Computed values

Calculations on the fragmentation of Rh(211)-bound SiHOC(CF3)(CHC(CF3)(O)) into SiH and hexafluoroacetylacetonate (hfac) adsorbates (hfac: hexafluoroacetylacetonate) with optB88-vdW//rev-vdW-DF2 (remark: not checked against measurements) yield a ΔrE for separately adsorbed species of -0.32 eV.

With RPBE ΔSCF on r2SCAN+rVV10 geometries, we obtain for a Zn atom (in C2H5Zn; bonded to C, and to 3 Ru of the surface) of the adsorbed product of the step ZnEt2 → ZnEt* + Et* on Ru(0001) (clean surface) (adsorption density 0.99 nm⁻²) (remark: its lab check passed, but had no case like this; its calibration, in a metal, may not carry over; the product may have lower forms) a Zn 2p3/2 binding energy (referenced to the Fermi level, calibrated to one measured line) of 1020.87 eV.